- a 5-atom Co cluster on bare Si(100), with buckled dimers (p(2×2)), lowest form found, unreacted with the surface: r2SCAN+rVV10 (remark: this method missed its lab check; an atom lies within the surface; the intact adatom is only metastable; rests on an intact structure that is metastable against reacting with the surface) cluster binding energy per atom vs. separated adatoms on the surface (positive = bound) 0.45 eV
- 3-atom Fe nanocluster on β-Si3N4(10-10) whose surface holds 4.5 NH2 and 4.5 NH per nm², lowest total energy among the structures sampled, no cluster-surface reaction: GGA-PBEsol (remark: the same calculation in r2SCAN+rVV10 missed its lab check; may include a change of the surface itself; an atom lies within the surface; rests on an intact structure that is metastable against reacting with the surface; the flat form isn't level) cluster binding energy per atom vs. separated adatoms on the surface (positive = bound) 1.80 eV, detachment energy of one atom to an isolated adatom 3.05 eV, E_f/atom, referenced to the bulk metal 2.67 eV, E_b = (E_slab + n E_atom − E_cluster/slab)/n 2.99 eV
- manganese cluster (n = 4) on a monolayer MoSe2 support, lowest total energy among the structures sampled, no cluster-surface reaction: rev-vdW-DF2 (remark: the same calculation in r2SCAN+rVV10 missed its lab check) cluster binding energy per atom vs. separated adatoms on the surface (positive = bound) 0.92 eV, E_b = (E_slab + n E_atom − E_cluster/slab)/n 1.65 eV
- manganese cluster (n = 3) on a monolayer MoTe2 support, lowest total energy among the structures sampled, no cluster-surface reaction: GGA-PBEsol (remark: the same calculation in r2SCAN+rVV10 missed its lab check; an atom lies within the surface; includes the cost of raising sunken adatoms to the surface; rests on an intact structure that is metastable against reacting with the surface) cluster binding energy per atom vs. separated adatoms on the surface (positive = bound) -1.05 eV
- iron cluster (n = 6) on a bare MgO(100) substrate, lowest total energy among the structures sampled, no cluster-surface reaction: GGA-PBEsol (remark: the same calculation in r2SCAN+rVV10 missed its lab check) cluster binding energy per atom vs. separated adatoms on the surface (positive = bound) 1.92 eV, detachment energy of one atom to an isolated adatom 2.58 eV, E_f/atom, referenced to the bulk metal 2.07 eV, E_b = (E_slab + n E_atom − E_cluster/slab)/n 3.59 eV, dissociation energy into adsorbed 3-atom and 3-atom clusters 3.97 eV
- Pd_n (n = 6) on O-precovered W(110) (½ ML O in threefold hollows, 2×1 periodicity), lowest total energy among the structures sampled, no cluster-surface reaction: RPBE (remark: the same calculation in r2SCAN+rVV10 missed its lab check; a larger cell may hold a lower, longer shape; the flat form isn't level) cluster binding energy per atom vs. separated adatoms on the surface (positive = bound) -0.27 eV, E_b = (E_slab + n E_atom − E_cluster/slab)/n 2.80 eV
- Sn_5 adsorbed on TMS-functionalized α-cristobalite SiO2(101) (2.4 O-TMS and 2.4 OH groups per nm²), lowest total energy among the structures sampled, no cluster-surface reaction: GGA-PBEsol (remark: the same calculation in r2SCAN+rVV10 missed its lab check; an atom lies within the surface; may include a change of the surface itself; includes the cost of raising sunken adatoms to the surface; a cluster changed between flat and heaped in this method; the flat form isn't level) cluster binding energy per atom vs. separated adatoms on the surface (positive = bound) 2.19 eV, detachment energy of one atom to an isolated adatom 2.96 eV
- ruthenium cluster (n = 4) on a bare GaN(10-10) substrate, lowest total energy among the structures sampled, no cluster-surface reaction: r2SCAN+rVV10 (remark: this method missed its lab check; the intact adatom is only metastable; a larger cell may hold a lower, longer shape) cluster binding energy per atom vs. separated adatoms on the surface (positive = bound) 1.38 eV, detachment energy of one atom to an isolated adatom 2.03 eV